First-principles data

We ran DFT-r2SCAN on Sc₂CoIr₃Si₄ [P4̄m2] and found that its mean Bader effective charge Q_B of Sc is 1.69 e, its mean Bader effective charge Q_B of Co is -0.32 e, its mean Bader effective charge Q_B of Ir is -2.62 e and its mean Bader effective charge Q_B of Si is 1.20 e. When Na₃Sr₃AlP₄ [P6₃mc] is calculated with r2SCAN+rVV10, the mean Bader effective charge Q_B of Na is 0.81 e, the mean Bader effective charge Q_B of Sr is 1.40 e, the mean Bader effective charge Q_B of Al is 2.06 e and the mean Bader effective charge Q_B of P is -2.17 e.